Calculated properties

## Ba4Bi2O [I4mm], Bi vacancy, site 2a at 0 0 0.53, in the growth that favours it most
r²SCAN+rVV10 with HSE06 band edges results
ΔE_f(q = +3) with the Fermi energy at the VBM: -0.67 eV
ΔE_f(q = +2) with the Fermi energy at the VBM: -1.18 eV
ΔE_f(q = +1) with the Fermi energy at the VBM: -0.49 eV
ΔE_f(q = 0) with the Fermi energy at the VBM: 0.58 eV

## Zr3GeO8 [I-42m], Zr on Ge's site, in the growth that favours it most
r²SCAN with HSE06 band edges results
remark: further charges may be stable
ΔE_f(q = +2) with the Fermi energy at the VBM: -0.53 eV
ΔE_f(q = 0) with the Fermi energy at the VBM: 0.75 eV

## topaz-type Al2GeO4F2, S_F center, Δμ at the growth limit of lowest defect ΔH_f
r²SCAN with HSE06 band edges results
remark: further charges may be stable
ΔE_f(q = +2) with the Fermi energy at the VBM: -0.24 eV

## orthorhombic ScY3O6 [Cmc21], Ni_Sc center, Δμ at the growth limit of lowest defect ΔH_f
r²SCAN with HSE06 band edges results
ΔE_f(q = +3) with the Fermi energy at the VBM: -0.92 eV
ΔE_f(q = +2) with the Fermi energy at the VBM: -0.86 eV
ΔE_f(q = +1) with the Fermi energy at the VBM: -0.39 eV

## Sr3InRhO6 [R-3c], Mg on In's site, in the growth that favours it most
r²SCAN with HSE06 band edges results
remark: further charges may be stable
ΔE_f(q = 0) with the Fermi energy at the VBM: 0.34 eV
ΔE_f(q = -1) with the Fermi energy at the VBM: 1.32 eV

## monoclinic Ti3O3N2 [Cm], Cl_O center, Wyckoff 2a, (x, y, z) = (0.91, 0, 0.56), μ_i fixed by the compound's decomposition products
r²SCAN with HSE06 band edges results
remark: further charges may be stable
ΔE_f(q = +1) with the Fermi energy at the VBM: -0.49 eV

## rhombohedral HgMgO2 [R-3m], Hg_i center, atomic chemical potentials pinned by the products of host decomposition
r²SCAN with HSE06 band edges results
ΔE_f(q = +2) with the Fermi energy at the VBM: 1.11 eV

## tetragonal SnBe2GeP4 [I-4], Mn_Sn center, Δμ at the growth limit of lowest defect ΔH_f
r²SCAN with HSE06 band edges results
ΔE_f(q = +1) with the Fermi energy at the VBM: 1.46 eV
ΔE_f(q = 0) with the Fermi energy at the VBM: 1.51 eV

## LiTlNd2Mo4O16 [C2/c], Nd on Li's site, in the growth that favours it most
r²SCAN with HSE06 band edges results
remark: further charges may be stable
ΔE_f(q = 0) with the Fermi energy at the VBM: 1.98 eV

## orthorhombic BiB3O6 (BiBO) [Pca21], B_i center, Δμ at the growth limit of lowest defect ΔH_f
r²SCAN with HSE06 band edges results
remark: further charges may be stable
ΔE_f(q = +3) with the Fermi energy at the VBM: -5.34 eV
ΔE_f(q = +2) with the Fermi energy at the VBM: -2.14 eV
ΔE_f(q = +1) with the Fermi energy at the VBM: 0.95 eV
ΔE_f(q = 0) with the Fermi energy at the VBM: 5.70 eV
ΔE_f(q = -1) with the Fermi energy at the VBM: 11.01 eV

## KSnO(PO4) [Pna21], N on O's site, site 4a at 0.01 0.49 0.42, in the growth that favours it most
r²SCAN with HSE06 band edges results
ΔE_f(q = +2) with the Fermi energy at the VBM: 0.43 eV

## ilmenite SnTiO3, Ti_Sn center, Δμ at the growth limit of lowest defect ΔH_f
r²SCAN+rVV10 with HSE06 band edges results
remark: further charges may be stable
ΔE_f(q = +2) with the Fermi energy at the VBM: 0.09 eV

## orthorhombic MoRb2O2F4 [Ama2], V_O center, Δμ at the growth limit of lowest defect ΔH_f
r²SCAN with HSE06 band edges results
remark: further charges may be stable
ΔE_f(q = 0) with the Fermi energy at the VBM: 1.80 eV

## m-lanthanum niobate, Nb_i center, Δμ at the growth limit of lowest defect ΔH_f
r²SCAN with HSE06 band edges results
ΔE_f(q = +5) with the Fermi energy at the VBM: -13.49 eV
ΔE_f(q = +4) with the Fermi energy at the VBM: -10.90 eV
ΔE_f(q = +3) with the Fermi energy at the VBM: -8.04 eV
ΔE_f(q = +2) with the Fermi energy at the VBM: -4.64 eV
ΔE_f(q = +1) with the Fermi energy at the VBM: -1.06 eV
ΔE_f(q = 0) with the Fermi energy at the VBM: 3.24 eV

## triclinic Al3GaO6 [P-1], Ga_i center, Δμ at the growth limit of lowest defect ΔH_f
r²SCAN with HSE06 band edges results
remark: further charges may be stable
ΔE_f(q = +2) with the Fermi energy at the VBM: -0.73 eV

## triclinic Ag2W2O7 (silver ditungstate) [P-1], Nb_W center, Wyckoff position 2i (0.23, 0.79, 0.05), chemical potentials set by the decomposition products
r²SCAN with HSE06 band edges results
remark: further charges may be stable
ΔE_f(q = +1) with the Fermi energy at the VBM: 1.92 eV
ΔE_f(q = 0) with the Fermi energy at the VBM: 1.20 eV
ΔE_f(q = -1) with the Fermi energy at the VBM: 1.78 eV

## double perovskite strontium zinc tungstate [P21/c], W_Zn center, Δμ at the growth limit of lowest defect ΔH_f
r²SCAN with HSE06 band edges results
remark: further charges may be stable; The perfect crystal gains by a distortion that a defect or a carrier set off in another calculation, so it is probably unstable at 0 K, and these numbers are for the undistorted form
ΔE_f(q = +3) with the Fermi energy at the VBM: -8.90 eV
ΔE_f(q = +2) with the Fermi energy at the VBM: -5.28 eV
ΔE_f(q = +1) with the Fermi energy at the VBM: -1.68 eV
ΔE_f(q = 0) with the Fermi energy at the VBM: 2.40 eV
ΔE_f(q = -1) with the Fermi energy at the VBM: 6.54 eV
ΔE_f(q = -2) with the Fermi energy at the VBM: 10.73 eV

## monoclinic C6H4Ag2N2O5 [P21/c], F_O center, 4e site (0.18, 0.52, 0.25), in equilibrium with the decomposition products of the host
r²SCAN+rVV10 with HSE06 band edges results
remark: further charges may be stable
ΔE_f(q = +1) with the Fermi energy at the VBM: -0.42 eV

## monoclinic Zn3O(SO4)2 (zinc oxysulfate) [P21/m], Zn_i center, Δμ at the growth limit of lowest defect ΔH_f
r²SCAN with HSE06 band edges results
remark: further charges may be stable
ΔE_f(q = +1) with the Fermi energy at the VBM: 0.39 eV

## tetragonal Sr3GeO5 [P4/ncc], Ge_i center, Δμ at the growth limit of lowest defect ΔH_f
r²SCAN with HSE06 band edges results
remark: further charges may be stable
ΔE_f(q = +3) with the Fermi energy at the VBM: -1.79 eV
ΔE_f(q = +2) with the Fermi energy at the VBM: -1.03 eV

## orthorhombic BeSiN2 [Pna21], Fe on Be's site, in the growth that favours it most
r²SCAN with HSE06 band edges results
ΔE_f(q = +3) with the Fermi energy at the VBM: -0.76 eV

## monoclinic Ga2Ag2Se3S [C2], Mn_Ga center, Δμ at the growth limit of lowest defect ΔH_f
r²SCAN with HSE06 band edges results
remark: further charges may be stable
ΔE_f(q = -1) with the Fermi energy at the VBM: 1.20 eV

## bixbyite yttria, Ba_Y center, Wyckoff position 8a at (0, 0, 0), chemical potentials most favourable to the defect
r²SCAN with HSE06 band edges results
remark: further charges may be stable
ΔE_f(q = +1) with the Fermi energy at the VBM: 2.69 eV
ΔE_f(q = 0) with the Fermi energy at the VBM: 2.38 eV
ΔE_f(q = -1) with the Fermi energy at the VBM: 3.50 eV

## monoclinic NbLaCa2O6 [Pc], W_Nb center, Δμ at the growth limit of lowest defect ΔH_f
r²SCAN with HSE06 band edges results
ΔE_f(q = +1) with the Fermi energy at the VBM: -3.35 eV
ΔE_f(q = 0) with the Fermi energy at the VBM: 0.73 eV
ΔE_f(q = -1) with the Fermi energy at the VBM: 5.24 eV